Calculated properties

- CePt4Al4 (Cmme): DFT-PBEsol log₁₀(TK/K) 1.7, P(4f⁰) for Ce (Kondo model) 3 %, average mixing strength of the 4f states from the Fermi energy down to 3 eV below it 78 meV
- Ce2Rh3Si5 (Ibam): DFT-PBEsol log₁₀(TK/K) 3.4, P(4f⁰) for Ce (Kondo model) 32 %, average mixing strength of the 4f states from the Fermi energy down to 3 eV below it 123 meV
- CeNi3RhB (P6/mmm): DFT-PBEsol log₁₀(TK/K) 3.9, P(4f⁰) for Ce (Kondo model) 45 %, average mixing strength of the 4f states from the Fermi energy down to 3 eV below it 251 meV